Computed values

We ran DFT-PBEsol on ClF$_{7}$Mg$_{4}$ (No. 6) and found that its enthalpy of formation is -3.22 eV atom⁻¹.
When ordered In$_{0.5}$Al$_{0.5}$Bi (No. 59) is calculated with BEEF-vdW, the enthalpy of formation is 0.14 eV atom⁻¹.
When V2Ru (P-3m1) is calculated with MS-B86bl (remark: doubtful: it includes the strain energy of another functional's geometry), the enthalpy of formation is -0.37 eV atom⁻¹.
When Tl2NaIrF6 (Fm-3m) is calculated with PET-MAD-S 1.6 (machine-learned potential), the enthalpy of formation is -2.11 eV atom⁻¹.
When Co$_{2}$IrTi (No. 123) is calculated with DFT (r2SCAN), the enthalpy of formation is -0.34 eV atom⁻¹.
When Pb$_{3}$S$_{2}$Se (No. 71) is calculated with MS1, the enthalpy of formation is -0.49 eV atom⁻¹.
When As$_{2}$H$_{3}$Li$_{3}$ (No. 6) is calculated with N12, the enthalpy of formation is -0.14 eV atom⁻¹.
When In$_{2}$RhY (No. 63) is calculated with DFT (LDA) (remark: doubtful: it includes the strain energy of another functional's geometry), the enthalpy of formation is -0.68 eV atom⁻¹.
We ran MS-B86bl on B$_{8}$Ti$_{3}$Y (No. 191) (remark: doubtful: it includes the strain energy of another functional's geometry) and found that its enthalpy of formation is -0.86 eV atom⁻¹.
We ran BLYP on RhV (No. 221) and found that its enthalpy of formation is -0.21 eV atom⁻¹.
When Cl$_{2}$HgO$_{2}$Sn$_{2}$ (No. 12) is calculated with DFT-PBEsol, the enthalpy of formation is -1.00 eV atom⁻¹.
When HfNb3CN3 (Pm-3m) is calculated with DFT (r2SCAN), the enthalpy of formation is -1.21 eV atom⁻¹.